Calculated properties

Formula & Symmetry & System & Method & Remark & Result \\
\hline
tetragonal KNaCd2Bi2 & No. 99 & - & B3LYP & - & calculated electronic band gap 0.29 eV \\
Ru2PtAl3 & Cmmm & at 4.5 GPa & PET-OMAD-S (machine-learned potential) & - & frequency of the lowest Γ-point optical mode (negative values denote imaginary frequencies) 118.9 cm-1 \\
orthorhombic CoCu & No. 38 & - & EAM (force field) & - & GH 61.40 GPa; Hill Young's modulus EH 160.8 GPa; polycrystalline Poisson's ratio ν (Hill average) 0.310; vL (polycrystal) 5.012 km s⁻¹; polycrystalline shear wave velocity 2.631 km s⁻¹; Debye temperature from elastic wave velocities 388.5 K \\
tetragonal LiAgCl2 & No. 115 & - & AM05 & - & elastic modulus C13 24.68 GPa; elastic modulus C33 29.80 GPa; elastic modulus C44 9.72 GPa; polycrystalline Poisson's ratio ν (Hill average) 0.396; vL (polycrystal) 3.241 km s⁻¹; polycrystalline shear wave velocity 1.347 km s⁻¹ \\
Pb4Se2TeS & Cm & - & HSE06 & - & ΔHf -0.55 eV per atom \\
tetragonal Ta5Pd2 & No. 139 & +1.6% biaxial strain in the (001) plane & OFR2 & - & DOS near EF (about ±0.2 eV) 0.866 states/eV per atom; total energy per atom referenced to zero strain 7.349 meV/atom; mean in-plane stress σ∥ (positive = tensile) 4.066 GPa \\
tetragonal Co2Pt2CuAl & No. 99 & - & OFR2 & - & ΔHf -0.19 eV per atom \\
tetragonal LaTi2Ir3 & No. 123 & - & vdW-DF & doubtful: it includes the strain energy of another functional's geometry & ΔHf -0.81 eV per atom \\
NaLaHf2O6 & R3 & - & vdW-DF-C09 & - & conduction-band effective mass 2.22 m0 \\
rhombohedral In6GaAlSb8 & No. 160 & - & PET-OMAD-S (machine-learned potential) & - & elastic modulus C44 18.91 GPa; polycrystalline Poisson's ratio ν (Hill average) 0.282; empirically estimated Vickers hardness 3.258 GPa; vL (polycrystal) 3.593 km s⁻¹; polycrystalline shear wave velocity 1.978 km s⁻¹; Debye temperature from elastic wave velocities 204.4 K \\
trigonal In3AlPAs3 & No. 156 & - & r2SCAN & - & cell length a 4.191 Å; c lattice constant 13.85 Å; ρ_calc 4.942 g/cc; mean distance to the closest neighbouring atom 2.552 Å \\
CuHgInTe2S & P1 & - & MACE-MPA-0 (machine-learned potential) & - & volume per atom 29.9 Å³ per atom \\
rhombohedral GaAlAsN & No. 160 & - & r2SCAN & - & volume per atom 16.3 Å³ per atom \\
orthorhombic MgZn2O3 & No. 71 & - & PBEsol & - & cell length a 3.012 Å; b-axis lattice constant 4.253 Å; c lattice constant 9.010 Å; ρ_calc 5.841 g/cc; mean distance to the closest neighbouring atom 2.116 Å \\
monoclinic InNbO4 (indium niobate) & No. 12 & - & HSE03 & - & calculated smallest direct gap 5.346 eV \\
tetragonal CsKSe & No. 131 & - & HSE06 & without LO-TO splitting & maximum zone-center phonon frequency (no LO-TO splitting) 115 cm-1 \\
cubic Mn2PtSn & No. 216 & - & HSE06 & not the ground state & magnetization M 2.32 μB per atom \\
SbTe5 & P2/m & +3% biaxial strain in the (001) plane & OFR2 & - & DOS near EF (about ±0.2 eV) 0.466 states/eV per atom; total energy per atom referenced to zero strain 6.663 meV/atom; mean in-plane stress σ∥ (positive = tensile) 1.137 GPa \\
monoclinic Ga5P2As3 & No. 8 & at 6 GPa & r2SCAN & - & volume per atom 20.3 Å³ per atom \\
tetragonal Pd2InGaSn2 & No. 115 & - & TM & - & volume per atom 20.7 Å³ per atom \\
YPt2Al & P63/mmc & - & LAK & - & DOS near EF (about ±0.2 eV) 0.493 states/eV per atom \\
rhombohedral Na4ZnAsP & No. 160 & - & HSE06 & - & volume per atom 26.2 Å³ per atom \\
CrB-type YGe & No. 63 & -3.6% uniaxial strain along [100] & AM05 & without LO-TO splitting & maximum zone-center phonon frequency (no LO-TO splitting) 217 cm-1 \\
tetragonal Sr2OTe & No. 129 & on the lattice of Ba2OTe & G0W0+BSE & - & index of refraction n at a wavelength of 589 nm accounting for electron-hole attraction 2.359 \\
orthorhombic SrAu2MgGe & No. 44 & - & PBEsol & - & ΔHf -0.58 eV per atom \\
monoclinic BiSbS2Te & No. 8 & - & rVV10 & doubtful: the cell and its end members may not have kept one structure & excess enthalpy over a mechanical mixture of R3m Bi2S2Te and R3m Sb2S2Te 0.432 meV/atom \\
trigonal Hf3S5Te & No. 156 & - & revTPSS & doubtful: it includes the strain energy of another functional's geometry & ΔHf -1.46 eV per atom \\
triclinic Cu2HgBr2ClI & No. 1 & - & r2SCAN & - & conduction-band effective mass 0.25 m0 \\
monoclinic InGa3SbAs3 & No. 6 & - & HSE06 & - & volume per atom 25.7 Å³ per atom \\
rhombohedral Ca2LaTaO6 & No. 148 & - & SevenNet-l3i5+D3(BJ) (machine-learned potential) & - & volume per atom 14.5 Å³ per atom \\
tetragonal Cs5AuO2Se & No. 123 & - & PBEsol & doubtful & relative permittivity εr (electronic contribution, averaged over directions) 3.718; isotropically averaged refractive index n(λ → ∞) 1.928 \\
cubic In2MnZnF6 & No. 225 & - & PBEsol+SOC & doubtful & hole effective mass (harmonic mean over directions) 2.000 m0 \\